Within HSE06 (relaxed in HSE06), an interstitial O2 molecule in amorphous In-Ga-Zn oxide (In:Ga:Zn = 1:3:2) (at a site beside a void where it rests at charge 0 as a triplet O2 molecule, with O bonded to no metal, and O bonded to no metal) (remark: a learned potential made the glass; not checked against measurements, and a related check on crystals missed; one site in one model) is found to have a correlation energy U including structural relaxation of 0.39 eV. Within HSE06, an O vacancy defect near the interface of an amorphous Al₂O₃ film with a β-Ga₂O₃(2̄01) substrate (1.4 Å from interface 1 in a-Al₂O₃, coordinated by 3 Al) (remark: one site in one model; shallow levels aren't counted; a lower structure may be missing) is found to have a stable charge with the Fermi level at the VBM of β-Ga₂O₃ of 2 e and an equilibrium charge state for E_F at E_C of β-Ga₂O₃ of 0.00 e. 2H-MoSe2 (P63/mmc) with S on 1% of the Se sites (3.2×10²⁰ cm⁻³) (bulk layered crystal, periodic array of neutral dopants, at the undoped r2SCAN+rVV10 lattice, no spin-orbit coupling) was studied in r2SCAN on r2SCAN+rVV10 geometries (remark: not checked against measurements), where its folding-corrected conduction band slope dE/dk relative to the undoped band's, at the energy one electron per dopant would fill up to equals 0.99, its spectral weight retained by the unfolded CB at the energy that one electron per dopant would fill it to equals 100 %, its projection of the conduction band onto S atoms at the Fermi energy for one electron per dopant atom equals 0.2 % and its contribution of the replaced host atom to the conduction band before doping, at the Fermi level for one electron per dopant equals 0.2 %. Within HSE06 + Boltzmann transport with a constant mean free path, monoclinic Cd₂La₃As₆ in C2/m (structure optimized with r2SCAN, axes chosen so that a > c > b) (remark: the same calculation in r2SCAN missed its lab check; the mean Hall coefficient's sign depends on the scattering that is assumed; so anisotropic that a polycrystal's value can lie far from the mean; numerically unsure, as it hardly conducts in one direction) is found to have an ordinary Hall effect (OHE) coefficient averaged over orientations at 295 K (weak field, negative for electrons) of -18.1 ×10⁻¹⁰ m³/C. Interstitial Fe in wurtzite ZnO in P63mc (charge +2, 4 unpaired electrons, no free-carrier scattering, 1e20 defects/cm³) was studied in r2SCAN + T-matrix and Boltzmann transport (remark: this method missed its lab check on dopants that give free carriers; the defect's scattering is probably a little low; leaves out scattering by the defect's spin or reorientation), where its phonon thermal conductivity normal to the c-axis at 300 K equals 26.5 W m-1 K-1 and its κ_ph(300 K) along c equals 26.5 W m-1 K-1. Within HSE06, the oxygen interstitial (O_i) in the vicinity of the Al₂O₃–4H-SiC(0001) interface (5.2 Å into the amorphous Al₂O₃ from interface 2, the C face, (0001̄), of 4H-SiC against Al₂O₃, bonded to 2 Al at charge 0, bonded to 3 Al at charge -2) (remark: one site in one model; shallow levels aren't counted; the defect moves or rebonds away from this site; its depth differs with its charge) is found to have a thermodynamically stable charge state with E_F at the 4H-SiC valence band maximum of 0.00 e and a stable charge state at the CBM of 4H-SiC of -2 e. Within r2SCAN+rVV10, a single Ta adatom on Ir(110) (remark: this method missed its lab check on metal adatoms; the program warned about an electronic state; the slab's magnetism may be an artefact) is found to have an adsorption energy referenced to the isolated gas-phase atom (negative if bound) of -9.363 eV. Within HSE06 (relaxed in HSE06) + transition-state theory with r2SCAN prefactors, interstitial H in amorphous In-Ga oxide (In:Ga = 2:1) (180-atom sample no. 6) (remark: a learned potential made the glass; the activation energy is too high, to judge by measurements) is found to have a log D_0 (base 10, D_0 in cm²/s) from the Arrhenius relation D = D_0 exp(-E_a/kT), q = +1, 100 to 400 °C of -0.7. A Ga atom (bonded to 4 O; 3.85 Å from the defect) (the higher in coupling of 2 such) at an O vacancy (charge +2; the missing O was bonded to 1 Ga and 3 Zn; nearest metals Ga at 2.1 Å, Zn at 2.7 Å, Zn at 2.8 Å, Zn at 2.9 Å and Ga at 3.2 Å) in amorphous Ga-Zn oxide (Ga:Zn = 1:1) was studied in r²SCAN (remark: such values missed their lab check; a learned potential made the glass; includes a lasting rearrangement of the glass), where its ⁷¹Ga quadrupolar coupling constant C_Q equals 18.1 MHz and its asymmetry parameter η of the electric field gradient tensor equals 0.51. an O vacancy near the interface of nitrided SiO2 on the polar faces of 4H-SiC (0.4 Å into the amorphous SiO2 from interface 1, the Si face, (0001), of 4H-SiC against nitrided SiO2, total charge 0, reaction: Si-Si + NH3 → Si-NH2 + H-Si) was studied in HSE06 (remark: one path at one site in one model; an end point may not be fully relaxed; may include a change elsewhere in the stack; not checked against measurements), where its final-state energy, E_FS, with the bare neutral site and NH₃ in the gas phase as the energy zero equals -0.37 eV. Within harmonic transition-state theory on r2SCAN+rVV10//rev-vdW-DF2, the elementary step Ni(CH₂CHCH₂)(ads) → Ni(CH₂CCH₂)(ads) + H(ads) on SiCl-precovered (8.6 nm⁻²) δ-Ni₂Si(100) with Ni termination, indexed in the b < a < c setting (in-plane cell area 1.05 nm²) (remark: the same calculation in rev-vdW-DF2 missed its lab check on clean surfaces' barriers; the layer rearranges into a lower form than its reference; the layer has a lower arrangement that the search missed; counts from the reactant's rearranged layer; the top may be too high, as its layer is in a higher form than the reactant's; a lower path may have been missed; no saddle, and the path may rise further) is found to have a base-10 logarithm of the forward reaction rate constant in s⁻¹ at 200 °C of -17.4, a base-10 logarithm of the forward reaction rate constant in s⁻¹ at 300 °C of -12.3 and a base-10 logarithm of the forward reaction rate constant in s⁻¹ at 400 °C of -8.7. the decomposition of adsorbed BH₂N(C(CH₃)(NCH₃))(CH₃) to adsorbed N,N'-dimethylacetamidinate and adsorbed BH₂ over Co(0001) (Me-amd: N,N'-dimethylacetamidinate) was studied in harmonic transition-state theory on r2SCAN+rVV10//rev-vdW-DF2 (remark: the same calculation in rev-vdW-DF2 missed its lab check on barriers), where its log10 k_b (s⁻¹ per site, unit coverages) at 300 °C equals 10.4 and its log₁₀ of the surface reaction probability per collision from the gas phase at 300 °C equals 0.0. an adlayer of TiCp on Si/Ti-terminated C54-TiSi2(131) (axes a < b < c) (in-plane cell area 1.84 nm²) was studied in RPBE//rev-vdW-DF2 (remark: not checked against measurements), where its E_form per adsorbate (mean, 3.8 nm⁻², reference states Ti(s), CH₄(g), H₂(g)) equals 5.42 eV, its E_form per adsorbate (mean, 4.3 nm⁻², reference states Ti(s), CH₄(g), H₂(g)) equals 5.87 eV and its E_form per adsorbate (mean, 5.4 nm⁻², reference states Ti(s), CH₄(g), H₂(g)) equals 6.50 eV. gaseous SnHI (name: hydridoiodotin) was studied in binary-encounter-Bethe (BEB) theory on Hartree-Fock orbitals with an ωB97M-V threshold (remark: this method missed its lab check), where its maximum total EI cross section equals 10.6 Å². The band of the bend of SiH bonded to three Si (8 modes per cell) beside the reacting site before the step BCl3(g) → BCl2* + Cl* (at two bonded surface atoms (bare Si and bare Si)) on otherwise hydrogen-terminated Si(110) surface (in-plane cell area of 1.3 nm²) was studied in PBEsol (remark: not checked against measurements; rough, from few k-points), where its sum of the two in-plane components of the infrared intensity per cell equals 2200 km/mol. A C atom (bonded to 3 H and N; one of 8 alike) of intact adsorbed Hf(NMe2)4 on amorphous Si₃N₄ (F: 4.3 nm⁻², NH: 4.3 nm⁻²) (adsorbed at a surface density of 0.86 × 10¹⁴ per cm²) was studied in r2SCAN on r2SCAN+rVV10 geometries (remark: one small patch, and a learned potential made the glass; the surface is metastable, as it has a lower form), where its ground-state QTAIM charge of C equals 0.34 e, its Bader charge on C in the core-hole state, including the charge of the hole equals -0.76 e, its number of electrons gained by the adsorbate on core-hole formation from Bader analysis, which overestimates the charge transfer equals 0.09 and its range of initial-state C 1s core-level shifts among like atoms (max − min) equals 0.51 eV.